{"formula": "Zr4Ru", "sg": "I4/m, #87", "case": "neutral zirconium vacancy, periodic cell with 25 atoms", "xc": "r²SCAN", "average outward displacement of the defect's nearest neighbors [Å]": -0.001, "largest host-atom relaxation distance [Å]": 0.187}
{"formula": "Co7Cu", "sg": "Fm-3m, #225", "case": "neutral cobalt vacancy (next to 12 Co), periodic cell with 32 atoms", "xc": "r²SCAN", "average outward displacement of the defect's nearest neighbors [Å]": -0.050, "largest host-atom relaxation distance [Å]": 0.050}